Computed values

vanadium carbide in Fm3̄m, under uniaxial tension along [111], all other stress components relaxed / r²SCAN (remark: run without spin, though a magnetic state lies lower at the highest stress) / separation of the vanadium–carbon neighbours most extended by the load at 0% applied tensile strain: 2.072 Å / separation of the vanadium–carbon neighbours most extended by the load at 1% applied tensile strain: 2.076 Å / separation of the vanadium–carbon neighbours most extended by the load at 2.5% applied tensile strain: 2.082 Å / separation of the vanadium–carbon neighbours most extended by the load at 5% applied tensile strain: 2.093 Å / separation of the vanadium–carbon neighbours most extended by the load at 7.5% applied tensile strain: 2.105 Å